| formula | case | theory | remark | E_ads (negative if bound) [eV] |
|---|---|---|---|---|
| RuOF4 on Ru(0001) with 15.7 preadsorbed Zn atoms per nm² | surface cell area 1.02 nm² | optB88-vdW//rev-vdW-DF2 | the same calculation in rev-vdW-DF2 missed its lab check on clean surfaces; an adsorbed state may be short-lived | -3.05 |